{"formula": "tantalum(III) nitride", "sg": "P-6m2, #187", "case": "Mg interstitial", "xc": "r2SCAN", "remark": "not checked against measurements", "dissolution energy of Mg, referenced to bulk Mg [eV]": 10.13}
{"formula": "SiO2/Si(001) under 1.5% biaxial compressive strain", "case": "Si atom (bonded to 4 Si at 2.34 to 2.58 Å; 2.1 Å from the defect's centre; 6.3 Å into the Si from the interface) at a Si vacancy (charge -1; spin moment 1 μB; 7.7 Å into the Si from the interface) in a stack", "xc": "HSE06 ΔSCF", "remark": "atoms' shifts narrowly missed their lab check; one small model of the interface; the mean of any spin-split line; the frozen core made Si's shifts 12% too large in test molecules; not converged with the cell's size", "silicon 2p core-electron binding energy relative to its average inside the Si with the defect absent [eV]": -0.67}